Simulation summary

[r²SCAN+rVV10] trigonal Mg2ThBr6 (P3m1): volume = 27.9 Å³ per atom
[PBE0] cubic ordered Na0.25Li0.75Cl (Pm-3m): volume = 18.4 Å³ per atom